With r²SCAN+rVV10, we obtain for the reaction Al-O + HCl → Al-Cl + H-O of one molecule with one Al-O bond in amorphous Al2O3 (at one 1.77 Å bond picked for a low transition state, with the attacked Al bonded to 4 O, and the leaving O to 3 Al at angles of 91° and 138° to the bond, with the molecule beside it, before it reacts) (remark: a learned potential made the glass; other bonds change too) a Bader charge of the attacked Al of 2.49 e, a Bader charge of the leaving O of -1.62 e, a Bader charge of the molecule's Cl of -0.48 e and a Bader charge of the transferred H of 0.39 e. Calculations on the fourth transition state in the aqueous cleavage of the Si-O bond of Si(OH)2F-OSiH3 (a cluster model of SiO2) by water (helped by H3PO4) (3 further explicit waters, etchant at 1 mol/L, associative path; at this point: Si-O breaks) with ωB97M-V/SMD//B3LYP-D4 yield a Si-O Wiberg bond order (bond to the leaving group) of 0.19, an intrinsic atomic orbital charge on the central Si of 1.96 e and an intrinsic atomic orbital charge on the leaving O of -0.87 e. With self-consistent HSE06 on r²SCAN+rVV10 geometries, we obtain for a shorted capacitor of polar (Pca21) Hf0.5Zr0.5O2 (001) between Si-ended CoSi2(001) electrodes (8 cation planes thick, ordered alloy, fluorite-type CoSi2 strained to fit the film, abrupt single-domain model, polarization counted from cubic fluorite) (remark: not checked against measurements; the electrode is strained by up to 5.1%; a hybrid is unreliable in the metal) an out-of-plane electric field in the film (negative if it opposes the polarization) of -0.6 MV/cm. With RPBE + transition-state theory with r²SCAN vibrations, we obtain for the Si vacancy on Ru/Si-terminated CsCl-type RuSi(110) (ideal cut) (remark: the same calculation in r2SCAN missed its lab check on pure metals' adatoms) a log10 of the defect's own diffusion coefficient in cm²/s at 300 °C (across [001]) of -16.6, a log10 of the surface mass-transport diffusivity δD in cm³/s at 100 °C (across [001], stoichiometric crystal) of -60.9, a log10 of the surface mass-transport diffusivity δD in cm³/s at 300 °C (across [001], stoichiometric crystal) of -42.9 and a log10 of the surface mass-transport diffusivity δD in cm³/s at 400 °C (across [001], stoichiometric crystal) of -38.0. With r²SCAN + T-matrix and Boltzmann transport, we obtain for interstitial Fe in ZnInGaO4 (R3m) (ordered model, charge +3, 5 unpaired electrons, no free-carrier scattering, averaged over directions) (remark: this method missed its lab check on dopants that give free carriers; the defect's scattering is probably a little low; leaves out scattering by the defect's spin or reorientation; the real, disordered material conducts heat much less well) a threshold defect concentration (lowering the lattice thermal conductivity at 300 K by 10%) of 1.3e+19 cm⁻³ and a threshold defect concentration (lowering the lattice thermal conductivity at 300 K by 50%) of 3.2e+20 cm⁻³. Calculations on acac adsorbed on Al/Rh-terminated RhAl(110) (acac: acetylacetonate) with rev-vdW-DF2 yield a net Bader charge on the adsorbate of -1.28 e, a work function change on adsorption (one adsorbate per 1.01 nm²) of -0.88 eV and a highest harmonic wavenumber of the adsorbate of 3049 cm-1. With r2SCAN, we obtain for zirconium phosphide (Zr7P4) (C2/m) (r2SCAN-relaxed structure, b < c < a) a product ρλ of resistivity and mean free path (constant mean free path, from the conductivity's mean over directions) of 29.8 ×10⁻¹⁶ Ω m². Calculations on Hf adatom on a free-standing 1T-PtS2 monolayer containing a single top-layer S vacancy (transition-state structure for through-plane migration across the sheet) with r²SCAN+rVV10 yield a deformation energy of the sheet of 1.78 eV. Calculations on an isolated pair of neutral Nb and Ta atoms (lowest electronic state found, head-on collision, by centre-of-mass energy) with scalar-relativistic Hartree-Fock (remark: not checked against measurements; lacks spin-orbit coupling, which matters here) yield a distance of closest approach (at 3 eV) of 1.895 Å, a distance of closest approach (at 10 eV) of 1.633 Å, a distance of closest approach (at 30 eV) of 1.412 Å and a distance of closest approach (at 100 eV) of 1.161 Å. With r²SCAN+rVV10, we obtain for the reaction OH* + MeSO3H → O3SMe* + H2O (surface group's replacement) on hydroxylated Y2O3 (bixbyite) (111), 3.1 bridging OH/nm^2 (surface cell area 1.94 nm²) (remark: the saddle covers only a later part of the step; the saddle may be that of another motion) a Bader charge of the reacting H atom at the transition state of 0.65 e. With scalar-relativistic r²SCAN, we obtain for an isolated system of one neutral neon atom and one neutral cobalt atom (pair energy minus the sum of the isolated-atom energies, lowest state found) (remark: not checked against measurements; r2SCAN's free Co atom has a configuration that isn't the lowest in CCSD(T)) an interaction energy (0.7 Å apart) of 173.5 eV, an interaction energy (0.8 Å apart) of 108.8 eV, an interaction energy (0.9 Å apart) of 68.30 eV, an interaction energy (1 Å apart) of 42.28 eV, an interaction energy (1.1 Å apart) of 25.97 eV and an interaction energy (1.2 Å apart) of 15.94 eV. Calculations on a surface Si atom (bonded to H, 4 Ni and Si; 0.1 Å above the adsorbate-free surface's top heavy atom) beside reacted HF (split into F (on Si) and H (on Si)) on bare NiSi(010), in the setting Pnma, whose b is the shortest axis (coverage 0.89 per nm²) with PBEsol ΔSCF on r²SCAN+rVV10 geometries (remark: its lab check passed, but had no case like this; the thin slab distorts; the surface is metastable, as it has a lower form; other products may be lower) yield a core-level Si 2p3/2 binding energy (from the Fermi level, calibrated to one measured line) of 99.30 eV and a core-level Si 2p3/2 binding-energy shift (relative to the substrate's own line) of -0.47 eV. Calculations on the Cl dopant at the O site of amorphous In-Zn-O with cation ratio In:Zn = 1:2 with HISS (remark: a learned potential made the glass; not checked against measurements; the sites that gave a value needn't be typical) yield a standard deviation over sites of the reaction energy of filling the O vacancy (from ½Cl2, charge 0 when empty and +1 when filled, Fermi level at the conduction band minimum) of 0.38 eV and a standard deviation over sites of the reaction energy of filling the O vacancy (from ½Cl2, charge +2 when empty and +1 when filled, Fermi level at the conduction band minimum) of 0.59 eV. Calculations on the reaction Si-C + NH3 → Si-NH2 + H-C of one molecule with one Si-C bond in Si46N32C26H28 model of a-SiCN:H at 21 at% H (at one 1.92 Å bond picked for a low transition state, with the attacked Si bonded to 1 H, 1 N and 2 C, and the leaving C to 1 H and 3 Si at angles of 97°, 112° and 133° to the bond, at the transition state) with r²SCAN+rVV10 (remark: the glass is a bond-switching model) yield a Bader charge of the attacked Si of 2.90 e, a Bader charge of the leaving C of -1.97 e, a Bader charge of the molecule's N of -1.49 e and a Bader charge of the transferred H of 0.49 e. Calculations on dissociative ionization of gaseous Ir(CO)2(NO) to Ir(CO)2⁺ + NO + 2e⁻ by electron impact with PBE0-D3(BJ)//ωB97X-D3(BJ) (remark: not checked against measurements; a ground state's spin is unsure) yield a thermochemical threshold energy at 0 K of 10.63 eV. Calculations on a defect pair of a substitutional F impurity at the O site and a Zn vacancy in wurtzite ZnO (charge 0, spin 1/2, about C1 symmetry, nucleus: F with 3 Zn at 2.04 to 2.06 Å, part of the defect, 3.65 Å from the atom with the most spin) with DD-PBE0 on HSE06 geometries yield an isotropic ¹⁹F hyperfine coupling a of -1.12 MHz, an axial ¹⁹F hyperfine coupling b (A∥ = a + 2b) of 2.03 MHz and a net spin on the atom (in its Voronoi cell) of 0.000 electrons. Calculations on InAs (F-43m) with Be on 3.7% of the In sites (6.6×10²⁰ cm⁻³) (periodic array of neutral dopants, at the undoped r2SCAN+rVV10 lattice) with r2SCAN (remark: not checked against measurements) yield a mean linear lattice strain if the cell were freed of -0.574 %, a linear lattice strain per dopant density of -8.72 Å³ and a computed change in the band gap from the dopants' lattice strain alone of 0.095 eV. Calculations on cyclo[C(CCH)CHCHCHCHCH] adsorbed on Mo(110) with optB88-vdW//rev-vdW-DF2 (remark: the same calculation in rev-vdW-DF2 missed its lab check) yield an adsorption energy (negative if bound) of -5.20 eV and a formation energy (against CH4(g) and H2(g)) of 5.59 eV. With HSE06 on r²SCAN geometries, we obtain for a Zn atom (neighbours O at 1.85, 1.89 and 1.96 Å; nearest metal Zn at 2.98 Å; 2.19 Å from the defect) at an O vacancy (charge +2; the missing O was bonded to 1 In and 2 Zn; nearest metals Zn at 2.2 Å, In at 2.6 Å, Zn at 2.9 Å, Zn at 3.2 Å and In at 3.2 Å) in non-crystalline In–Ga–Zn oxide with [In]:[Ga]:[Zn] = 3:1:2 (remark: such values missed their lab check; a learned potential made the glass) a quadrupole coupling C_Q of ⁶⁷Zn of 55.0 MHz and a field-gradient asymmetry η of 0.34. Calculations on B on Al's site in α-AlF3 (R-3c) with HSE06 yield a distance from the B atom to its nearest neighbour, F (charge -1) of 1.46 Å and a displacement of the B atom from the lattice site (charge -1) of 0.58 Å. With HISS, we obtain for oxygen vacancy in amorphous In–Ga–Zn–O (In:Ga:Zn = 2:3:1) (174-atom model no. 8) (remark: a learned potential made the glass; not checked against measurements; corrected for the glass's own relaxation) a transition level below conduction band (+2/0, between each charge's most stable site) of 0.09 eV. With optB88-vdW//rev-vdW-DF2, we obtain for the reaction 9 CoSi2(s) + CoCp(CO)2(g) → 10 CoSi(s) + SiO2(s) + 7 SiC(s) + 5/2 H2(g) (remark: this method missed its lab check, putting depositions too far uphill) an electronic reaction energy of -10.26 eV, a reaction free energy with each gas at 1 bar (200 °C) of -10.53 eV, a reaction free energy with each gas at 1 bar (300 °C) of -10.50 eV and a reaction free energy with each gas at 1 bar (400 °C) of -10.44 eV. With scalar-relativistic ωB97M-V, we obtain for an isolated pair of neutral He and Xe atoms (lowest electronic state found, head-on collision, by centre-of-mass energy) (remark: the same calculation in r2SCAN missed its lab check on noble gases' repulsion below 80 eV) a distance of closest approach (at 1000 eV) of 0.2927 Å and a distance of closest approach (at 3000 eV) of 0.1684 Å. Calculations on LiIr intermetallic (P-6m2) (single-crystalline, (11-20) top surface, I ∥ [0001], specularity parameter p = 0 at all surfaces) with r²SCAN + a Boltzmann size-effect model (remark: not checked against measurements; its bulk resistivity comes from a calculation that missed its lab check) yield a thin-film resistivity at 295 K (5 nm thick) of 3060 μΩ cm, a thin-film resistivity at 295 K (10 nm thick) of 2120 μΩ cm and a thin-film resistivity at 295 K (20 nm thick) of 1650 μΩ cm.